{"compound": "trigonal Bi4As2S3", "space_group": "P-3m1, No. 164", "method": "r2SCAN + spin-orbit coupling", "remark": "The undoped crystal's own electrons and holes change the coefficient by 10 μV/K or more up to 10¹⁹ per cm³ at 300 K, up to 10²⁰ at 600 K and up to 10²⁰ at 900 K, and the second set's often at heavier doping and lower temperature too. Those values hang on the gap, and on giving electrons and holes the same relaxation time. r2SCAN usually makes a gap too narrow. HSE06 gives these bands a gap of 0.10 eV", "ratio of electrical conductivity to relaxation time at 300 K without doping [×10¹⁸ per Ω m s]": 1.0, "ratio of electrical conductivity to relaxation time at 600 K without doping [×10¹⁸ per Ω m s]": 3.4, "ratio of electrical conductivity to relaxation time at 900 K without doping [×10¹⁸ per Ω m s]": 6.2}
{"compound": "monoclinic MoCa2O5", "space_group": "C2, No. 5", "method": "DFT (r2SCAN)", "remark": "signs depend on the cell's orientation", "d34 coefficient [pC/N]": -1.1, "d36 coefficient [pC/N]": -1.6}
{"compound": "orthorhombic Bi2SeS2", "space_group": "Immm, No. 71", "method": "r2SCAN+rVV10", "E above hull [meV/atom]": 81, "cohesive energy of the solid [eV per atom]": 3.16, "mass density [g/cm3]": 6.33, "ΔH_f (incl. SOC) [eV per atom]": -0.243}
{"compound": "orthorhombic ZnHgS2", "space_group": "Pmc21, No. 26", "method": "DFT (r2SCAN)", "remark": "signs depend on the cell's orientation", "ionic contribution to the Pockels coefficient r33 [pm/V]": -3.81, "ionic contribution to the Pockels coefficient r23 [pm/V]": 3.40, "ionic contribution to the Pockels coefficient r51 [pm/V]": 3.18, "ionic contribution to the Pockels coefficient r42 [pm/V]": 1.01, "ionic contribution to the Pockels coefficient r13 [pm/V]": 0.89}
{"compound": "tetragonal HfTiO4 (hafnium titanate)", "space_group": "I-4m2, No. 119", "system": "holes", "method": "r2SCAN + spin-orbit coupling", "Seebeck coefficient α for a doping density of 1e+18/cm³ at 900 K [μV/K]": 832, "Seebeck coefficient α for a doping density of 1e+19/cm³ at 900 K [μV/K]": 634, "Seebeck coefficient α for a doping density of 1e+20/cm³ at 900 K [μV/K]": 436, "Seebeck coefficient α for a doping density of 1e+21/cm³ at 900 K [μV/K]": 245}
{"compound": "tetragonal TaCu2AgSe4", "space_group": "P-42m, No. 111", "method": "r2SCAN and r2SCAN+rVV10", "remark": "signs depend on the cell's orientation", "electro-optic coefficient r41 [pm/V]": 0.41, "electro-optic coefficient r63 [pm/V]": 0.38}
{"compound": "Hf2Pd2GaSb", "space_group": "I-42d", "method": "DFT (r2SCAN)", "mean LO phonon frequency ω_LO [meV]": 25}
{"compound": "orthorhombic CuBiLa2S5", "space_group": "Pnma, No. 62", "method": "DFT (r2SCAN)", "La root mean square displacement (1D RMSD) at 298 K [Å]": 0.090, "Bi root mean square displacement (1D RMSD) at 298 K [Å]": 0.098, "Cu root mean square displacement (1D RMSD) at 298 K [Å]": 0.144, "S root mean square displacement (1D RMSD) at 298 K [Å]": 0.097}
{"compound": "tetragonal PaCl4 (protactinium tetrachloride)", "space_group": "I41/amd, No. 141", "method": "r2SCAN+rVV10 and HSE06", "ω_LO,max [cm^-1]": 308}
{"compound": "tetragonal In5AgSe8", "space_group": "P-42m, No. 111", "method": "HSE06 + spin-orbit coupling", "ratio of electrical conductivity to relaxation time at 900 K without doping [×10¹⁸ per Ω m s]": 0.0077}
{"compound": "monoclinic In3AsTeSe2", "space_group": "Cm, No. 8", "method": "r2SCAN and r2SCAN+rVV10", "remark": "signs depend on the cell's orientation", "electro-optic coefficient r21 [pm/V]": 1.63, "electro-optic coefficient r33 [pm/V]": -0.95, "electro-optic coefficient r51 [pm/V]": -0.55, "electro-optic coefficient r13 [pm/V]": -0.09}
{"compound": "KPaAs2", "space_group": "R-3m", "system": "at 300 K", "method": "r2SCAN+rVV10", "median mean free path of heat-carrying phonons [nm]": 42, "median phonon group velocity (heat-carrying modes) [km/s]": 1.9, "median phonon scattering time for heat-carrying modes [ps]": 21}